DFT results

Compound & System & Theory & Remark & Q$_{Bader}$ of C (ground state) [e] & QTAIM charge of C in the presence of the core hole, including the hole's charge [e] & Increase in the adsorbate's Bader electron population with the core hole (an overestimate of the charge transfer) & Range of initial-state C 1s core-level shifts among like atoms (max − min) [eV] \\
\hline
amorphous SiO2 with 4.1 OH per nm² & C atom (in C7H11HfN; bonded to H, 2 C and Hf; one of 5 alike) of the adsorbed product of the step O-H* + O-Hf(C5H5)(NMe2)2* → (O)2Hf(C5H5)(NMe2)* + HNMe2 (earlier: HfCp(NMe2)3 binds at O-H and loses NMe2 as HNMe2), coverage 0.69 per nm² & r²SCAN on r²SCAN+rVV10 geometries & one small patch, and a learned potential made the glass; the surface is metastable, as it has a lower form; the product may have lower forms & -0.25 & -1.28 & 0.16 & 0.16 \\